DFT results

orthorhombic K$_2$PdS$_2$ [Immm]
functional: r²SCAN, of the electrons alone, at long wavelengths
Δn: 0.928
n: 2.283

Pb3HfSiS7 [P63]
functional: r²SCAN+rVV10
crystal density: 5.99 g/cm^3
E$_{hull}$ (compound itself excluded from the hull): 30 meV atom⁻¹
crystal binding energy relative to isolated atoms: 4.51 eV/atom

Lu3Y2Ge3 [Cmcm]
functional: r2SCAN
total magnetic moment per atom: 0.0 μB per atom

rhombohedral Ag$_2$PdCl$_6$ [R$\bar{3}$]
functional: LDA
cell volume per atom: 20 Å³ per atom

orthorhombic MgInSn$_4$ [Pmmm]
functional: r2SCAN
width of the energy window where the principal components of Re ε differ in sign: 0.00 eV
C* value in CIELAB colour space: 1
lightness L*: 92
a*: 0.00
CIE 1976 colour parameter b*: -1
smallest principal plasma frequency ħω_p: 7.41 eV

trigonal Ba$_3$Mn$_2$Cd$_4$Sb$_6$ [P$\bar{3}$m1]
functional: HSE06
computed direct gap E$_g$^dir: 0.71 eV

hexagonal ThHf$_2$ [P6/mmm]
functional: r2SCAN
crystal density: 12.44 g/cm^3
E$_{hull}$ (compound itself excluded from the hull): 191 meV atom⁻¹
crystal binding energy relative to isolated atoms: 6.03 eV/atom
Fermi-level density of states: 0.85 per eV per atom

triclinic CuSeCl$_7$ [P1]
functional: r²SCAN+rVV10
Cu EFG V$_{zz}$: -13.98 10²¹ V/m²
Cu quadrupolar asymmetry parameter η$_Q$: 0.03
⁶³Cu nuclear quadrupole resonance frequency: 37.18 MHz
⁶³Cu nuclear quadrupole coupling constant (NQCC): 74.35 MHz